Calculated properties

Calculations on a Ge dangling bond (backed by three Ge) near the interface of GeO2 on Ge(001) (0.8 Å into the Ge from interface 1) with HSE06 (remark: one site in one model; one charge is only metastable; this method failed its lab check on Si and SiC) yield a vertical trap level ET − EV(Ge) for charge +1 → 0 of -0.13 eV, a relaxation energy after the vertical transition from charge +1 to 0 of 0.26 eV and a mass-weighted displacement ΔQ between charge states +1 and 0 of 4.2 amu^½ Å.